First-principles data

1. Hf2ZrTa3Cr6 (space group No. 65): optB88-vdW DOS within ~0.4 eV of E_F 1.339 states/eV per atom, degree of spin polarisation around E_F -33.60 %, maximum site-projected spin moment 1.125 μ_B
2. PtSn (space group No. 198): r²SCAN DOS within ~0.4 eV of E_F 0.382 states/eV per atom
3. Au6Sb3Te2Se (space group No. 8): r²SCAN DOS within ~0.4 eV of E_F 0.389 states/eV per atom
4. Fe2Ta2Te5Se (space group No. 6): r²SCAN DOS within ~0.4 eV of E_F 0.495 states/eV per atom, degree of spin polarisation around E_F -41.77 %, maximum site-projected spin moment 2.723 μ_B
5. CoAlRuCu (space group No. 139): optB86b-vdW DOS within ~0.4 eV of E_F 0.980 states/eV per atom, degree of spin polarisation around E_F -27.63 %, maximum site-projected spin moment 1.246 μ_B
6. Sr2MgIn3 (space group No. 8): HSE DOS within ~0.4 eV of E_F 0.352 states/eV per atom
7. SrAgCuSi2 (space group F222): r²SCAN DOS within ~0.4 eV of E_F 0.308 states/eV per atom, highest phonon frequency at q = 0 for the cell used in the calculation 378.1 cm⁻¹
8. Hf2SiPTe2 (space group No. 115): rev-vdW-DF2 DOS within ~0.4 eV of E_F 0.239 states/eV per atom
9. W3SnSe4Te4 (space group Pmm2), on the lattice of W3VSe4Te4: rev-vdW-DF2 DOS within ~0.4 eV of E_F 0.381 states/eV per atom
10. Zr2Ta2CoIrSi4 (space group No. 21): LDA DOS within ~0.4 eV of E_F 0.866 states/eV per atom, degree of spin polarisation around E_F -3.25 %, maximum site-projected spin moment 0.460 μ_B
11. La8AgAuAl2 (space group No. 139): r2SCAN+SOC DOS within ~0.4 eV of E_F 0.972 states/eV per atom
12. Hf3ZrTi2Au3Cu3 (space group No. 35): HISS DOS within ~0.4 eV of E_F 0.401 states/eV per atom